Computed values

Ti2Si3C5 (I-4m2)
functional: r2SCAN
atomic volume: 11 Å³ per atom

Ca3Al3Sn2NbO14 (P321)
functional: PBEsol
electron effective mass m*: 0.51 m₀

GeBi2S2Te2 (Imm2), at 4 GPa
functional: PET-MAD-S 1.6 (machine-learned potential)
atomic volume: 28 Å³ per atom

Ba3SrTaNbO9 (P3m1), +1% biaxial strain in the (0001) plane
functional: HSE06
atomic volume: 16 Å³ per atom